DFT results

Q: What does ωB97M-V//ωB97X-D3(BJ) give for the gas-phase ion-pair formation e⁻ + PMe2(OiPr) → PMe2⁻ + OiPr⁺ (rearranged) + e⁻ (remark: not checked against measurements)?
A: The thermochemical threshold energy at 0 K is 8.66 eV.